Simulation summary

SiH₃SiH₂SiH₂ on PF₃-covered, Si-terminated Mo₃Si(110) (PF₃ coverage 3.7 nm⁻²), 1.35 nm² cell by rev-vdW-DF2 (remark: this method missed its lab check on clean surfaces; an adsorbate has partly split) -> change in adsorption energy from the clean surface (positive if weaker) 0.64 eV
MoF₆* on N(CH₃)₂-precovered Si-terminated t-MoSi₂(112) (3.2 N(CH₃)₂ per nm²), 1.24 nm² cell by RPBE//rev-vdW-DF2 (remark: the same calculation in rev-vdW-DF2 missed its lab check on clean surfaces; a ligand has nearly left the adsorbed molecule) -> change in adsorption energy from the clean surface (positive if weaker) 0.42 eV
Al(CH₃)₂Cl/RuAl(100) (Al-terminated) with 2.5 EtCp/nm² preadsorbed, 1.61 nm² cell by rev-vdW-DF2 (remark: this method missed its lab check on clean surfaces; the search may have missed a lower arrangement of the layer; the clean surface's cell may differ in width) -> change in adsorption energy from the clean surface (positive if weaker) 0.94 eV
SiH3SiHSiH3 adsorbed on Si-terminated NbSi2(10-12) precovered with 13.7 Si per nm², 1.53 nm² cell by optB88-vdW//rev-vdW-DF2 (remark: the same calculation in rev-vdW-DF2 missed its lab check on clean surfaces; an adsorbed state may be short-lived; the layer has a lower arrangement that the search missed) -> change in adsorption energy from the clean surface (positive if weaker) 0.21 eV
SiH₃SiH₂SiH₂ adsorbed on silicon-terminated TaSi₂(101̄2) after deposition of 11.8 at./nm² of silicon, 1.53 nm² cell by RPBE//rev-vdW-DF2 (remark: the same calculation in rev-vdW-DF2 missed its lab check on clean surfaces; an adsorbed state may be short-lived) -> change in adsorption energy from the clean surface (positive if weaker) 0.23 eV
O2 adsorbed on Ru(10-15) precovered with 1.2 chd per nm², 1.69 nm² cell, chd: 1,3-cyclohexadiene by optB88-vdW//rev-vdW-DF2 (remark: the same calculation in rev-vdW-DF2 missed its lab check on clean surfaces; an adsorbed state may be short-lived; it may split as it lands; the clean surface's cell may differ in width) -> change in adsorption energy from the clean surface (positive if weaker) 0.15 eV
SiH₃Cl adsorbate on the Co/Si-terminated CoSi(100) slab with a pre-existing Si adlayer of 13.7 atoms nm⁻², 1.17 nm² cell by optB88-vdW//rev-vdW-DF2 (remark: the same calculation in rev-vdW-DF2 missed its lab check on clean surfaces; it may split as it lands; it binds differently on the clean surface) -> change in adsorption energy from the clean surface (positive if weaker) 1.06 eV
BH₂/Ir(211) precovered with hfac at a density of 1.6 nm⁻², 1.82 nm² cell, hfac: hexafluoroacetylacetonate by rev-vdW-DF2 (remark: this method missed its lab check on clean surfaces; an adsorbed state may be short-lived; the clean surface's cell may differ in width) -> change in adsorption energy from the clean surface (positive if weaker) 0.28 eV